Compound; System; Functional; Remark; Ground-state partial charge on Ti from Bader analysis [e]; Bader charge on Ti in the core-hole state, including the charge of the hole [e]
bare C54-TiSi2(001); "surface Ti atom (bonded to 8 Si, and to Cl of the adsorbate; 0.1 Å above the adsorbate-free surface's top heavy atom) beside intact adsorbed MoO2Cl2, coverage 0.64 per nm²"; r²SCAN on r²SCAN+rVV10 geometries; "the thin slab distorts; the surface is metastable, as it has a lower form; partly dissociated, with a bond stretched by over 18%; at best metastable, as a reacted form is lower"; 1.31; 0.92